1. Li2MgSiO4 [I-4], temperature: 300, bands: hse06, doping: 20: Boltzmann transport at a constant relaxation time (r2SCAN's bands fitted to HSE06's, without spin-orbit coupling) Seebeck coefficient with 10²⁰ holes per cm³ at 300 K from the bands alone 430 μV/K, conductivity mass with 10²⁰ holes per cm³ at 300 K 4.85 mₑ, complexity factor with 10²⁰ holes per cm³ at 300 K 4.5, peak power factor with holes at 300 K for 10 fs 31.2 μW/(cm K²), peak power factor with holes at 300 K for 10 fs along the best axis 38.3 μW/(cm K²), ratio of the best axis's peak power factor with holes at 300 K to the worst axis's at that doping 2.2